Computed values

formula  case  theory  min. optical phonon freq. at Γ (imag. as negative) [cm-1]
3R-tungsten disulfide  shear strain of +2.4% between the [1-100] and [0001] directions  PBE+D3(BJ)  295.1